With r2SCAN+D4, we obtain for GeTeSe in P2₁/c a D_calc of 4.88 g cm⁻³ and an energy above the lowest-energy combination of other phases of 26 meV per atom. In experiments on GeTeSe (α), the density is 5.6 g/cm³.
Calculations on TbCdSn in P6₃/mmc with DFT (r2SCAN) yield a modulus of elasticity in shear of 36 GPa and a Young's modulus (Y) of 92 GPa.
With r2SCANh, we obtain for BaZn₂O₃ in Cmc2₁ an ε(0) of 12.4.
Calculations on Pr₂SiO₄(CN₂) in P1̄ with r2SCANh (remark: 4f levels left out) yield a theoretical E_g of 5.02 eV.
Calculations on SrPtZn in Pnma with DFT-LDA yield a D_calc of 9.46 g cm⁻³, an energy above the lowest-energy combination of other phases of -19 meV per atom and a density of states at the Fermi energy of 0.32 per eV per atom.
With DFT (r2SCAN), we obtain for Ti₂Ni₃Cu₃ in Pmm2 a mean atomic volume of 12.0 A^3/atom.
Calculations on Ca₂ZrTiSi₂O₁₀ in P1̄ with PBE0 yield an enthalpy of formation of -3.25 eV per atom.
With DFT (r2SCAN), we obtain for CsGeB3O7 in Pna21 a net spin moment of 0.00 μB/atom.
Calculations on trivanadium heptoxide (V₃O₇) in I4/mmm with DFT (r2SCAN) yield a K_0 of 172 GPa.
Calculations on CaV₃O₈ in P2₁/m with r2SCAN+U yield a D_calc of 3.54 g cm⁻³ and an energy above the lowest-energy combination of other phases of 18 meV per atom.
Calculations on elpasolite K₂LiAlF₆ with the Bethe-Salpeter equation (on r2SCAN's bands) yield a BSE binding energy of the lowest singlet exciton of 1.747 eV, an E(S_1) − E(T_1) of 302.1 meV, a f_osc (first bright exciton, optimal polarization) of 18.7 per nm³, a total oscillator strength f_tot of the first bright exciton of 18.66 per nm³, an energy difference ΔE between the first non-dark singlet state and the lowest singlet state of 418 meV and a first bright exciton energy above S_1 of 418 meV.
Calculations on fergusonite gadolinium niobate with Boltzmann equation in the hybrid HSE06 (remark: without scattering by spins) yield an anisotropy factor κ_lat(max)/κ_lat(min) at T = 300 K from the BTE with the HSE06 hybrid functional of 1.36, a lattice contribution to the thermal conductivity at 300 K, minimized over direction (Boltzmann equation, HSE06 hybrid functional) of 3.51 W m⁻¹ K⁻¹, a HSE06-BTE ⟨κ_l⟩ at 300 K of 4.24 W m⁻¹ K⁻¹ and an average lattice thermal conductivity at 300 K for a grain size of 50 nm (HSE06) of 2.9 W m⁻¹ K⁻¹.
With hybrid DFT (HSE06), we obtain for CaGa2SnAs4 in I-42m (temperature: 300) a κ_L,c (300 K, BTE, HSE06) of 2.96 W m⁻¹ K⁻¹.
With Boltzmann equation in r2SCAN+U, we obtain for Bi₂CuFeO₆ in R3 (remark: without scattering by spins) a lattice thermal conductivity anisotropy κ_max/κ_min at 300 K (r2SCAN+U, BTE) of 1.23, a κ_lat along the lowest-conductivity axis (T = 300 K, BTE, r²SCAN+U) of 3.21 W m⁻¹ K⁻¹ and an isotropically averaged lattice contribution to the thermal conductivity at 300 K (DFT+U, r2SCAN functional) of 3.70 W m⁻¹ K⁻¹.
Calculations on Ag3BiMg2O6 in R-3c with Kwant, on bands from HSE06 with spin-orbit coupling yield a forward peak current density of the tunnel junction of -2.7 log₁₀ of A/cm², a zero-bias specific tunnel resistance of 0.7 log₁₀ of Ω cm² and a tunneling current density at 0.3 V reverse bias of 0.7 log₁₀ of A/cm².
Calculations on PaC in Fm-3m with DFT (PBEsol) yield a K_0 of 183 GPa.
Calculations on AgZn₃GaS₅ (011̄) in P1 with DFT (r2SCAN) yield a surface formation energy of 0.45 J m⁻².
Calculations on Bi4Te2S in R-3m with r2SCAN+D4 yield a net spin moment of 0.00 μB/atom.
Calculations on Sr2Au3Sb in Imm2 with DFT (r2SCAN) yield a mean atomic volume of 26.9 A^3/atom.
With Boltzmann equation in r2SCAN+U, we obtain for V₂SiO₅ in Fddd a mean relative phonon linewidth at 300 K (r2SCAN+U) of 1.4 %.
Calculations on CsCu₄Se₃ in P4/mmm with DFT (PBEsol) yield a K_0 of 46 GPa.
With DFT (r2SCAN), we obtain for AgV₃O₈ in P2₁/m a D_calc of 4.32 g cm⁻³, an energy above the lowest-energy combination of other phases of -9 meV per atom and a crystal binding energy relative to isolated atoms of 5.53 eV per atom.
Calculations on In4S3 in Pnnm (temperature: 300, bands: hse06, carriers: holes, doping: 19) with AMSET without the carriers' screening of phonons (r2SCAN's bands fitted to HSE06's, with spin-orbit coupling) yield a Seebeck coefficient calculated with AMSET at 300 K and a hole concentration of 10¹⁹ cm⁻³ of 198 μV/K, a p-type PF_max (AMSET, 300 K) of 4.0 μW/(cm K²), a peak thermoelectric power factor (PF) for holes along the most favorable axis calculated with AMSET at 300 K of 6.7 μW/(cm K²), an AMSET peak σS² along the most favorable axis divided by σS² along the least favorable axis at equal p-type doping and 300 K of 3.5 and a p-type zT_max at 300 K for an assumed κ_lat of 0.10.
With DFT (r2SCAN), we obtain for TiTa₃ in Fm3̄m an enthalpy of formation of 0.06 eV per atom.